Calculated properties

We ran harmonic transition-state theory on rev-vdW-DF2 on the reaction Rh(cod)(Cp)* → Rh(cyclo[CCHCHCHCH])(cod)* + H* on Rh(111) precovered with 3.8 NH per nm² (1.57 nm² cell, cod: 1,5-cyclooctadiene) (remark: this method missed its lab check on clean surfaces' barriers; may be too fast, as any rise to the separated fragments isn't counted) and found that its log10 k_fwd (s⁻¹) at 200 °C is 12.0, its log10 k_fwd (s⁻¹) at 300 °C is 12.2 and its log10 k_fwd (s⁻¹) at 400 °C is 12.3. We ran harmonic transition-state theory on rev-vdW-DF2 on the reaction HCO* → CH* + O* on Ru(10-15) (remark: this method missed its lab check on barriers) and found that its log10 k_fwd (s⁻¹) at 200 °C is 7.9, its log10 k_fwd (s⁻¹) at 300 °C is 8.8, its log10 k_fwd (s⁻¹) at 400 °C is 9.5 and its log10 of the reverse rate constant in s⁻¹ at 300 °C, per site at unit coverages is -0.2.